| Compound | Symmetry | System | Theory | Remark | Result |
|---|---|---|---|---|---|
| β-SiC | - | +5.4% shear strain between [001] and [110] | DFT-PBEsol | - | average nearest-neighbour interatomic distance 1.861 angstrom; d_min(Si–first shell) 1.861 angstrom; distance from Si to its farthest first-shell neighbor 1.918 angstrom |
| TiTaRuAl | P4mm | - | DFT-PBEsol | - | direction-averaged resistivity scaling figure of merit (ρ0λ) 9.016 10⁻¹⁶ Ω m²; in-plane ρ0 × λ (⊥ c) 7.037 10⁻¹⁶ Ω m²; product of resistivity and electron mean free path along the c direction 20.62 10⁻¹⁶ Ω m²; polycrystalline Poisson's ratio ν (Hill average) 0.320; polycrystalline longitudinal sound velocity 5.102 km s⁻¹; transverse acoustic velocity vT in polycrystalline form 2.628 km s⁻¹ |
| iridium tin sulfide Ir₃Sn₂S₂ | R-3m, rhombohedral | - | SevenNet-l3i5 (machine-learned potential) | without LO-TO splitting | highest-frequency Γ mode without LO–TO splitting 349 cm⁻¹ |
| vanadium selenide VSe | P6₃/mmc, hexagonal | - | SevenNet-0 (machine-learned potential) | not the ground state | ΔEf -0.5 eV/atom |